First-principles data

At the DFT-HSE06 level, CrPd$_{4}$ intermetallic [I4/m] (remark: not the ground state) shows a lowest optical phonon at the zone centre (negative if imaginary) of -255.0 cm⁻¹. According to DFT-r2SCAN, WTaGe$_{2}$Si$_{2}$ [Cmmm] has a density of states within about 0.2 eV of the Fermi level of 0.231 states/eV per atom, a Drude plasma energy (mean over directions) of 4.456 eV and a resistivity times mean free path, ρλ (mean over directions) of 17.99 10⁻¹⁶ Ω m². According to DFT-r2SCAN, ScGa5N6 [Cm] has a volume of 11.9 Å³/atom. At the DD-RSH-CAM level, Sn$_{2}$TaNbO$_{7}$ (tin tantalum niobium oxide) [Cm] ([001] axis strained uniaxially by +3%) shows a calculated band gap of 3.15 eV. According to DFT-PBEsol, TiAu2Al [P63/mmc] has a volume of 17.0 Å³/atom. According to HISS+SOC, HfSrP$_{2}$O$_{8}$ [P$\bar{3}$] has an elastic constant C13 of 29.16 GPa, an elastic constant C33 of 89.95 GPa, an elastic constant C44 of 49.62 GPa, a Poisson's ratio (Hill average) of 0.248, a longitudinal speed of sound in a polycrystal of 5.498 km/s and a transverse speed of sound in a polycrystal of 3.182 km/s. At the DFT-PBEsol level, Mg$_{2}$Cd$_{2}$SeTe$_{3}$ [Pmm2] (remark: doubtful) shows a mean electronic relative permittivity of 6.828, a mean lattice thermal conductivity at 300 K of 4.071 W/(m K), a mean lattice thermal conductivity at 300 K with a single isotope of each element of 4.145 W/(m K) and a long-wavelength refractive index (mean over directions) of 2.613. At the r2SCAN+SOC level, AlIn$_{4}$Sb$_{4}$As [Imm2] shows a formation energy of -0.27 eV/atom.